DFT results

r²SCAN+rVV10 predicts that Ra6S5 in C2/m has a bulk resistivity times mean free path along the axis where the product is largest of 164 ×10⁻¹⁶ Ω m².
DFT (r2SCAN) gives Fe8MnY3 in R3m, #160 a bulk resistivity times mean free path along the axis where the product is largest of 20.4 ×10⁻¹⁶ Ω m² and a spin polarisation of the current of 58 %.